Lu2Sc4TaO12 (#1) by HSE06 (remark: doubtful: the cells may differ in a second way, such as a distortion that only some of them made, so their differences needn't come from the stated change) -> mixing energy relative to Sc6TaO12 and Lu6TaO12 in the R-3 structure 5.772 meV atom⁻¹